{"compound": "Na2Zn2O3", "space_group": "P21/c", "system": "-1.2% biaxial strain in the (100) plane", "method": "DFT-PBEsol", "theoretical minimum vertical band gap [eV]": 1.092}
{"compound": "Li2TaNbO6", "space_group": "Fm-3m", "system": "at 2.5 GPa", "method": "mBJ", "remark": "doubtful", "hole effective mass (harmonic mean over directions) [m_0]": 1.892}
{"compound": "VWSe2Te2", "space_group": "P3m1", "method": "optB86b-vdW", "DOS near E_F (about ±0.2 eV) [states/eV per atom]": 0.301, "degree of spin polarisation around E_F [%]": -33.13, "highest spin moment of any atom [Bohr magnetons]": 0.764}
{"compound": "InGa2P3", "space_group": "P3m1", "system": "+1% biaxial strain in the (0001) plane", "method": "GW (G0W0 from LDA)", "theoretical minimum vertical band gap [eV]": 1.582}
{"compound": "In3I2Br", "space_group": "P-6m2", "method": "DFT (LDA)", "bulk modulus B [GPa]": 20}
{"compound": "NbCr6Ru6B8", "space_group": "P6/m", "method": "DFT-PBE", "volume [Å³ per atom]": 10.2}
{"compound": "GeBiSbS4", "space_group": "I-4m2", "method": "DFT (LDA)", "lowest zone-centre optic mode frequency (negative when imaginary) [1/cm]": -178.3}
{"compound": "CaMnBi2", "space_group": "P4/nmm", "system": "+3.6% biaxial strain in the (100) plane, other dimensions held", "method": "DFT-PBEsol", "mean nearest-neighbour (NN) spacing [Å]": 3.054, "d_min(Ca–first shell) [Å]": 3.415, "longest Ca bond length in the first coordination shell [Å]": 3.693}
{"compound": "AlNbO4", "space_group": "P-4m2", "method": "DFT-PBE", "theoretical band-gap energy [eV]": 2.28}
{"compound": "zinc-blende ZnS", "space_group": "F-43m", "system": "+2% biaxial strain in the (111) plane, other dimensions held", "method": "GW (G0W0 from LDA)", "theoretical minimum vertical band gap [eV]": 2.895, "observed": "ZnS (sphalerite, F-43m): band gap 3.8 eV (p-type)"}
{"compound": "Zr2Fe3Ge", "space_group": "P63/mmc", "system": "spins ferromagnetic", "method": "DFT-r2SCAN", "remark": "doubtful: it includes the strain energy of another functional's geometry", "enthalpy of formation [eV atom⁻¹]": -0.39}
{"compound": "AuAlSSe", "space_group": "Cc", "method": "DFT-r2SCAN", "enthalpy of formation [eV atom⁻¹]": -0.72}